DFT results

A selenium-for-oxygen substitution (Se_{O}) in bixbyite In2O3 (net spin 0 μB at charge +2 and 1 μB at charge +1) was studied in HISS (remark: one charge is never the lowest (negative U); the host also self-traps holes; from an extrapolated curve; such barriers missed their lab check, and real ones can be far lower), where its Marcus barrier for hole capture in charge state +1 equals 0.06 eV.